one additional Y atom in an amorphous SiOₓ network with x = 1.5, charge state q = 0, lowest-energy site per supercell, averaged over supercells | r²SCAN+rVV10 on r²SCAN geometries (remark: not checked against measurements; the glass is a bond-switching model) | dissolution energy relative to bulk Y 0.13 eV | solution energy relative to a free yttrium atom -4.20 eV
gaseous Mn(SiH3)(CO)4, name: tetracarbonyl(silyl)manganese | binary-encounter-Bethe (BEB) theory on G0W0 levels//ωB97X-D3(BJ) (remark: not checked against measurements) | electron-impact ionisation rate coefficient for Maxwellian electrons at kT = 2 eV 5.3e-16 m³/s | electron-impact ionisation rate coefficient for Maxwellian electrons at kT = 3 eV 3.9e-15 m³/s | electron-impact ionisation rate coefficient for Maxwellian electrons at kT = 5 eV 2.4e-14 m³/s | electron-impact ionisation rate coefficient for Maxwellian electrons at kT = 10 eV 1.3e-13 m³/s
otherwise H-covered Si(110), reaction CH3* + H* → CH4(g) (recombinative desorption) at two top atoms that face each other across a trough (Si-CH3 and Ge-H), 1.25 nm² cell | HSE06-D3(BJ)//r²SCAN+rVV10 (remark: its k-points omit Γ, so the gap may be too wide) | position of the reacted slab's lowest empty electronic state relative to E_vac after release of any product gas -3.82 eV
a-InGaO (In:Ga = 1:1), Ga atom (bonded to 4 O; 3.23 Å from the defect) at interstitial H (charge -1; as H on metal; nearest metals In at 1.8 Å, Ga at 2.9 Å, Ga at 3.0 Å, Ga at 3.2 Å and Ga at 3.3 Å) | LAK on r²SCAN geometries (remark: such values missed their lab check; a learned potential made the glass; usually not the lowest form at this charge) | NQCC C_Q for Ga-71 -16.7 MHz
atomic Cl adsorbed on Si-terminated PtSi(011) (axes b < a < c) precovered with 10.1 Si per nm², 1.58 nm² cell | rev-vdW-DF2 | net charge of the adsorbed species by Bader analysis -0.74 e | work function shift upon adsorption 0.23 eV | ω_max of the adsorbate (harmonic) 314 cm⁻¹
zinc blende ZnS (space group F-43m, cubic), La_{Zn} center | DFT (r2SCAN) | lanthanum Bader net charge at a total defect charge of +1 1.88 e
aqueous-phase H2O2 oxidation of the SiH(SiH3)2-SiH3 cluster model of Si at its Si-Si bond, 4 additional explicit water molecules, 1 M etchant, stepwise oxidation | ωB97M-V/C-PCM//B3LYP-D4 (remark: this method missed its lab check; the change with temperature is unreliable) | log10 of the reaction rate per bond in 1/s from the Eyring equation at 80 °C with 1 M etchant -10.2
bare (111) surface of cubic bixbyite Y2O3, S atom (in C2H5S; bonded to C, and to 3 Y of the surface) of reacted EtSH (split into C2H5S (on Y) and H (on O)), surface concentration Γ = 0.52 nm⁻² | r²SCAN+rVV10 (remark: other products may be lower) | internuclear distance of the sulfur-carbon bond 1.83 Å | shortest S(adsorbate)–Y(surface) bond length 2.90 Å | length of the longest bond from sulfur to surface yttrium 3.04 Å | vertical distance above the highest heavy atom of the adsorbate-free surface 0.9 Å
polar orthorhombic (Pca21) Hf0.5Zr0.5O2 with Sc on 12.5% of the cation sites and W on 6.25% of the cation sites, stress-free, one quasi-random Hf13Zr13Sc4W2O64 cell, uniform polarization reversal through the tetragonal structure | DFT (LDA) (remark: the same calculation in r2SCAN+rVV10 missed its lab check; the tetragonal structure is distorted; real films switch at far lower fields) | homogeneous-switching coercive field from the path's steepest slope, forward 13.9 MV/cm | intrinsic switching field from the maximum slope of the energy path, backward 11.7 MV/cm
initially bare amorphous InGaZnO4, after adsorbing 12.0 HBr per nm², 1.16 nm² cell | r²SCAN+rVV10 (remark: a rebuilt layer, which a real surface needn't reach; one patch of a glass that a learned potential made) | Bader charge state (average net charge) of newly added H attached to 1 O 0.62 e | mean H-O bond length for added hydrogen bonded to 1 O 0.985 Å
amorphous mixed oxide of indium, gallium and zinc in the atomic proportions 4:1:1, O atom (neighbours In at 2.17 Å (which has 6 O), In at 2.19 Å (6 O), In at 2.35 Å (6 O), In at 2.40 Å (5 O); 3.86 Å from the defect) at an O vacancy (charge 0; the missing O was bonded to 4 In; nearest metals In at 1.8 Å, In at 2.0 Å, In at 2.4 Å, In at 2.7 Å and In at 3.6 Å) | HSE06 on r²SCAN geometries (remark: such values missed their lab check; a learned potential made the glass; it may ionize in a larger cell) | ¹⁷O QCC (C_Q) 2.33 MHz | electric-field-gradient (EFG) asymmetry η 0.84
an extra Cl atom in amorphous Mo2C, in one cell, at the most stable site, with nearby atoms Mo 2.34, Mo 2.38, Mo 2.38, Mo 2.45, Mo 2.95 Å away | DFT (r2SCAN) (remark: a most stable site has a host atom moved to another place, and a lower one may have been missed; a learned potential made the glass) | Cl net atomic charge (Bader partitioning) -0.71 e | approximate partial volume of Cl 15.8 Å^3 | largest displacement magnitude among host atoms (on C) 2.16 Å
fluorine substituting for oxygen in amorphous indium zinc oxide with In:Zn = 5:1, O site with d(O–Zn) = 2.07 Å and d(O–In) = 2.16, 2.19, 2.33 Å in the defect-free cell | DFT (r2SCAN) (remark: a learned potential made the glass; not checked against measurements; one site in one model; one of its charges may have a lower form; includes a lasting rearrangement of the glass; in a larger cell the conduction band may take its electrons) | transition level (1+/1-) below Ec -1.37 eV
wurtzite GaN (space group P63mc, hexagonal), nearest-neighbor F_{N}–Li_{Ga} pair, charge 0, Cs symmetry, local vibrational mode: the 3rd highest of 6, mostly of atoms other than the defect's Li and F, in a phonon gap | DFT (r2SCAN) | normalized kinetic energy distribution (KED) weight in the mode for a neighboring N atom 1.97 Å away from the defect's Li 0.27 | kinetic energy distribution (KED) fraction for the more strongly contributing of 2 N atoms located 1.96 Å from the defect Li 0.20 | fractional contribution to the mode's kinetic energy from the smaller contributor of 2 nitrogen atoms 1.96 Å from the defect's lithium 0.19 | KE(defect Li)/KE(mode) 0.03
MoTe2 (2H polytype, P63/mmc) containing 2.6×10²⁰ S atoms per cm³ on 1% of its Te lattice sites, layered bulk crystal, periodic neutral dopants, pristine r2SCAN+rVV10 cell, no SOC | LAK on r²SCAN+rVV10 geometries (remark: not checked against measurements) | VBM energy of the doped crystal relative to the pristine VBM, after alignment at the host cores 0.010 eV | band-unfolding weight of the VBM state 99 % | S contribution to the valence band maximum 0.5 % | CBM energy of the doped crystal relative to the pristine CBM, after alignment at the host cores 0.006 eV | remaining spectral weight at the bottom of the conduction band 99 % | S contribution to the conduction band minimum 0.2 %
amorphous Ga-Zn oxide (Ga:Zn = 1:5), O atom (bonded to 1 Ga and 3 Zn; 3.02 Å from the defect) at interstitial H (charge -1; as a hydroxyl; nearest metals Zn at 2.4 Å, Zn at 2.4 Å, Zn at 2.5 Å, Ga at 2.6 Å and Zn at 2.8 Å) | DFT (r2SCAN) (remark: not checked against measurements; a learned potential made the glass; metals trap two of the electrons, and in HSE06 such forms are almost never as stable as charge +1; without the cell's charged background, about 0.2 eV higher per unit of positive charge; with the core hole its sign may differ) | initial-state ΔBE(O 1s) vs. the O mean in the defect-free film -0.34 eV | initial-state O 1s core-level binding energy shift relative to the same atom in the defect-free structure 0.06 eV